Calculations on Pt(111) deposited on InSe(0001) [P-6m2] with r2SCAN+rVV10 with HSE06 band edges (remark: this method failed a lab check: a barrier's change between two metals on one substrate) yield a Schottky barrier height for electrons of 0.145 eV and a Schottky barrier height for holes of 0.956 eV.
With r2SCAN+rVV10 with HSE06 band edges, we obtain for CoPt(001) deposited on tetragonal ZrO2(001), fit 2 (remark: this method failed a lab check: a barrier's change between two metals on one substrate) a Schottky barrier height for electrons of 1.32 eV and a Schottky barrier height for holes of 4.38 eV.